DFT results

WVSe2S2, sheet; PBEsol; E<sub>mix</sub> (reference: WVS<sub>4</sub> and WVSe<sub>4</sub> sheets of the same type) -4.693 meV per atom